Calculated properties

- Gd2Hf2O7 (C2/m): r2SCAN meta-GGA net magnetization 0.00 μ_B/atom
- Pb2CoWO6 (C2/m): r2SCAN+U net magnetization 0.00 μ_B/atom
- LiCrS2 (P-3m1): r2SCAN meta-GGA net magnetization 0.00 μ_B/atom
- Ca4CoO6 (R-3c): r2SCAN+U net magnetization 0.00 μ_B/atom
- VN2F4 (P2/m): r2SCAN+U+rVV10 net magnetization 0.14 μ_B/atom
- (O2)SnF5 (C2): r2SCAN+rVV10 net magnetization 0.12 μ_B/atom
- Mn2FeB2 (P4/mbm): r2SCAN meta-GGA net magnetization 1.31 μ_B/atom
- LiCa3RuO6 (R-3c): r2SCAN meta-GGA net magnetization 0.00 μ_B/atom
- MnVO4 (Imma): r2SCAN+U net magnetization 0.00 μ_B/atom
- SrPd4F12 (Im-3): r2SCAN meta-GGA net magnetization 0.00 μ_B/atom
- NiAs-type CoAs: r2SCAN meta-GGA net magnetization 0.00 μ_B/atom
- HfZrN (P3m1): r2SCAN meta-GGA net magnetization 0.07 μ_B/atom
- Ca5Mn4O9 (Cm): r2SCAN+U net magnetization 0.00 μ_B/atom
- Cu2MnSn (Fm-3m): r2SCAN meta-GGA net magnetization 1.03 μ_B/atom; vs experiment: saturation moment per atom 1.02 μB (printed as average moment per Mn atom)
- AgInCr4Se8 (F-43m): r2SCAN meta-GGA net magnetization 0.86 μ_B/atom
- Ag6RuF12 (R-3): r2SCAN meta-GGA net magnetization 0.00 μ_B/atom